Simulation summary

Calculations on an O atom (bonded to 4 In; 3.55 Å from the defect) at an O vacancy holding one H (charge -1; as H on metal; the missing O was bonded to 2 In and 1 Zn; nearest metals In at 1.6 Å, In at 1.8 Å, Zn at 2.2 Å, Zn at 2.6 Å and In at 3.4 Å) in amorphous InGaZnO4 of low density (5.24 g/cm³) with LAK on r2SCAN geometries (remark: such values missed their lab check; a learned potential made the glass; metals trap two of the electrons, and in HSE06 such forms are almost never as stable as charge +1) yield a quadrupole coupling C_Q of ¹⁷O of 2.38 MHz.
With PBE0-D3(BJ), we obtain for gaseous HfCl(NMe2)3 a Hf-Cl distance (centre to ligand) of 2.390 Å, a Hf-N distance (centre to ligand) of 2.010 Å, an intrinsic atomic orbital charge on the central Hf of 1.31 e and a Bader charge on the central Hf of 2.42 e.